| Formula | Space group | Functional | Lowest Γ-point phonon frequency excluding acoustic modes (imaginary reported as negative) [1/cm] |
|---|---|---|---|
| ReGe2 | I4/mmm | GGA-PBE | 142.2 |